Calculated properties

crystal & space group & functional & result \\
\hline
CaLa3As4 & Pm-3m, #221 & r²SCAN+rVV10 & plasma frequency 2.83 eV; √⟨v_F²⟩ 3.66 ×10⁵ m/s; ρ_0 × λ 23.1 ×10⁻¹⁶ Ω m² \\
Ta2NiPd6 & P42/mnm, #136 & DFT-r2SCAN & plasma frequency 3.15 eV; √⟨v_F²⟩ 3.42 ×10⁵ m/s; ρ_0 × λ 17.7 ×10⁻¹⁶ Ω m²; lowest plasma frequency ω_p 3.04 eV; largest principal plasma frequency 3.35 eV; ρ × λ (best axis) 15.5 ×10⁻¹⁶ Ω m² \\
Mg6Pd5Au & Cmmm, #65 & DFT-r2SCAN & plasma frequency 6.94 eV; √⟨v_F²⟩ 9.19 ×10⁵ m/s; ρ_0 × λ 9.73 ×10⁻¹⁶ Ω m²; lowest plasma frequency ω_p 6.63 eV; largest principal plasma frequency 7.17 eV; ρ × λ (best axis) 9.27 ×10⁻¹⁶ Ω m² \\
Y3Zr4 & P63/m, #176 & DFT-r2SCAN & plasma frequency 2.18 eV; √⟨v_F²⟩ 1.92 ×10⁵ m/s; ρ_0 × λ 23.4 ×10⁻¹⁶ Ω m²; lowest plasma frequency ω_p 1.96 eV; largest principal plasma frequency 2.28 eV; ρ × λ (best axis) 22.1 ×10⁻¹⁶ Ω m² \\